Calculated properties

formula & space group & method & room-temperature resistivity [μΩ cm] \\
\hline
AuCu5 & P-62m, No. 189 & PBEsol & 3.0 \\